Simulation summary

Formula & System & Functional & Remark & Log10 of the net rate per site in s⁻¹, ignoring competing reactions (150 °C) & Log10 of the net rate per site in s⁻¹, ignoring competing reactions (250 °C) & Log10 of the net rate per site in s⁻¹, ignoring competing reactions (350 °C) & Log10 of the net rate per site in s⁻¹, ignoring competing reactions (450 °C) \\
\hline
amorphous TiO2 film surface with an areal OH density of 4.1/nm² & reaction AcOH → OAc* + H* (by O-H scission; AcOH = acetic acid), supercell area 1.46 nm², p_gas = 10 Pa & transition-state theory on r2SCAN+rVV10 & this method missed its lab check on sticking probabilities; one patch of a glass that a learned potential made; the product can fall back, so it assumes a further step that takes 1 s; with estimated vibrations & -0.7 & -2.2 & -4.2 & -5.6 \\
TiN(111), with a full layer of O in the places of the next N, and H on one O in three & reaction O-H* + HfCp2Cl2 → O-Hf(C5H5)Cl2* + CpH (HfCp2Cl2 = dichlorobis(cyclopentadienyl)hafnium), 0.93 nm² cell, gas at 10 Pa & transition-state theory on r2SCAN+rVV10 & this method missed its lab check on sticking probabilities; a structure isn't fully relaxed; the path was followed in a higher electronic state; with estimated vibrations & -11.3 & -9.7 & -8.6 & -7.8 \\